First-principles data

germanium (Ge), cobalt substitutional, at the measured lattice, charge -1, spin 1, about C3v symmetry, nucleus: Ge with 4 Ge at 2.45 to 2.46 Å, 6.14 Å from the atom with the most spin, mean of 3 alike
functional: r2SCAN on HSE06 geometries
remark: sensitive to the k-mesh; the isotropic part lacks core polarization
isotropic ⁷³Ge hyperfine coupling a: -3.18 MHz
axial ⁷³Ge hyperfine coupling b (A∥ = a + 2b): 0.16 MHz